{"compound": "SrYIr4", "space_group": "F-43m", "system": "sodium at the strontium position, 1/4 substitution", "method": "BLYP", "density of states within about 0.4 eV of the Fermi level [states/eV per atom]": 0.683}
{"compound": "1T-VSe2", "method": "BEEF-vdW", "density of states within about 0.4 eV of the Fermi level [states/eV per atom]": 0.711, "spin polarisation near the Fermi level [%]": 41.19, "largest spin moment on one atom [μB]": 0.991}
{"compound": "Ta7MoSi4", "space_group": "Immm", "system": "close dopant pair", "method": "HSE12s", "density of states within about 0.4 eV of the Fermi level [states/eV per atom]": 0.476}
{"compound": "Si11C", "space_group": "P-4m2", "system": "neutral vacancy on the silicon sublattice (site 5 of 6), supercell of 48 atoms", "method": "HSE", "density of states within about 0.4 eV of the Fermi level [states/eV per atom]": 0.082}
{"compound": "Nb3Ir", "space_group": "Pm-3n", "system": "Mg substituting for Ir, 1 in 8", "method": "HISS", "density of states within about 0.4 eV of the Fermi level [states/eV per atom]": 0.515}
{"compound": "IrNi7GeSi7", "space_group": "Pm", "system": "Zn substituting for Ni (site 7 of 7), 1 in 14", "method": "r²SCAN", "density of states within about 0.4 eV of the Fermi level [states/eV per atom]": 0.288}
{"compound": "Ti2W2AlC3", "space_group": "P63mc", "system": "Ta substituting for Ti (6-fold site), 25% Ta", "method": "HSE", "density of states within about 0.4 eV of the Fermi level [states/eV per atom]": 0.263}
{"compound": "La3NiCu3", "space_group": "P-1", "system": "Fe substituting for Cu (next to 2 Cu), 1 in 12", "method": "HSEsol", "density of states within about 0.4 eV of the Fermi level [states/eV per atom]": 0.551}